{"compound": "Pt-site Mn in free-standing 1T-PtSe₂ single layer", "method": "HSE06", "remark": "such sites, shapes and spins missed their lab check", "minimum Mn–Se distance for defect charge -1 [Å]": 2.53, "Bader partial charge on the Mn atom, cell charge -1 [e]": 1.20, "μ_spin, net, at charge -2 [μ_B]": 5, "minimum Mn–Se distance for defect charge -2 [Å]": 2.68, "Bader partial charge on the Mn atom, cell charge -2 [e]": 1.18}